Compound & System & Functional & Remark & min. harmonic freq. in the band [cm-1] & Upper end of the band's harmonic frequency range [cm-1] \\
\hline
a-SiO$_2$ (4.1 OH/nm²) & band of the antisymmetric deformation of CH3 bonded to C (mixed with the antisymmetric deformation of CH3 bonded to N; scissor of CH2 bonded to C and N; 5 modes per cell) at the reacting site before the step (O)2Hf(NEtMe)2* + H2O → (O)2Hf(NEtMe)(OH)* + HNEtMe (earlier: Hf(NEtMe)4 binds at O-H and loses NEtMe as HNEtMe, then the grafted group loses NEtMe as HNEtMe to another O-H), 1.5 nm² cell & r2SCAN+rVV10 & such values missed their lab check in r2SCAN+rVV10; one small patch, and a learned potential made the glass & 1469 & 1499 \\
Si(100)-(2×1), with one H on each dimer atom & band of the C-O stretch of O bonded to C and Ir (mixed with the C-C stretch of CH bonded to two C; the higher in wavenumber of 2 such; 2 modes per cell) at the reacting site after the step Si-H* + Ir(acac)3 → Si-Ir(acac)2* + Hacac, 1.2 nm² cell & r2SCAN+rVV10 & the product may have lower forms & 1551 & 1568 \\
Ru(0001)-(2×2)-O (hcp hollow, 1/4 ML) & band of the C-C stretch of CH bonded to two C and Ru (mixed with the bend of CH bonded to two C and Ru; the highest in wavenumber of 4 such; 2 modes per cell) at the reacting site after the step RuCp2 → Ru(C5H5)* + C5H5*, 1.0 nm² cell & r2SCAN+rVV10 & such values missed their lab check in r2SCAN+rVV10; the product may have lower forms & 1362 & 1379 \\
adsorbate-free α-Al$_2$O$_3$(0001) & band of the umbrella of CH3 bonded to N (3 modes per cell) at the reacting site after the step SiMe2(NMe2)2 → SiMe2(NMe2)* + NMe2*, 1.4 nm² cell & r2SCAN+rVV10 & such values missed their lab check in r2SCAN+rVV10; other bonds also changed, which the equation doesn't show; the product may have lower forms & 1418 & 1453 \\